Calculated properties

r2SCAN run on Y2Ga3Sn (Pmm2) finished: computed band gap = 0.00 eV
r2SCAN+rVV10 run on BaGa2Se2Te2 (Cccm) finished: distance to the next valence band = 0.21 eV